Simulation summary

Crystal; Symmetry; System; Theory; Result
ClCuMgP; Pmm2; ε_[100] = -0.75%, uniaxial; DFT-PBE; "maximum first-shell bond length around phosphorus 2.501 Å; average Poisson strain 0.094 %"
N₄PSc₅; C2/m; ε_[010] = -0.5%, uniaxial; DFT-PBE; "maximum first-shell bond length around phosphorus 2.565 Å; average Poisson strain 0.151 %"
B₂MnNiP₂; Pm; +2.4% isotropic strain within the (010) plane; DFT-PBEsol; "maximum first-shell bond length around phosphorus 2.445 Å; perpendicular strain ε⊥ along the (010) normal -2.243 %"
GaAl3PAs3; Cm; +0.8% uniaxial strain along [010]; DFT-PBE; "maximum first-shell bond length around phosphorus 2.423 Å; average Poisson strain -0.190 %"
B₆N₅P; Cm; +2% isotropic strain within the (010) plane; DFT-r2SCAN; "maximum first-shell bond length around phosphorus 1.878 Å; perpendicular strain ε⊥ along the (010) normal -0.455 %"
AsMoP; Cmc2₁; ε_[100] = +3.6%, uniaxial; DFT-r2SCAN; "maximum first-shell bond length around phosphorus 2.508 Å; average Poisson strain -0.838 %"
AlAsGa₃P₃; Amm2; ε_[100] = -1.2%, uniaxial; DFT-PBE; "maximum first-shell bond length around phosphorus 2.411 Å; average Poisson strain 0.265 %"
AlB2P2As; Imm2; -2% uniaxial strain along [010]; DFT-PBEsol; "maximum first-shell bond length around phosphorus 2.020 Å; average Poisson strain 0.323 %"